PBEsol on HSE06 geometries run on hexagonal BN, V_N–Be_B pair, q = -1, S = 1/2, near-C_2v symmetry, at the experimental lattice constants finished: net unpaired spin on all boron atoms combined = 0.78 electrons, net unpaired spin on all beryllium atoms combined = 0.09 electrons, net unpaired spin on all nitrogen atoms combined = 0.14 electrons